Within DFT-HSE06, P2S7Zr(100) (space group Fddd, No. 70) (top layer S, then S and S, from the bulk band edges) is found to have a CBM depth below vacuum of 4.39 eV.